Computed values

r²SCAN with half a core hole run on a-InGaZnO4 at a low density of 5.53 g/cm³, O atom (of a hydroxyl; neighbours Ga at 1.95 Å (which has 4 O), Ga at 2.17 Å (5 O), Zn at 2.20 Å (5 O); H at 0.976 Å; 0.98 Å from the defect) at interstitial H (charge +1; as a hydroxyl; nearest metals Ga at 2.4 Å, Ga at 2.6 Å, Zn at 2.6 Å, Zn at 2.9 Å and Ga at 3.0 Å) (remark: such values missed their lab check; a learned potential made the glass) finished: O K-edge XAS onset shift vs. the same atom in the defect-free structure = 1.60 eV, shift in the center of gravity of the O K-edge absorption relative to the same atom without the defect = 0.97 eV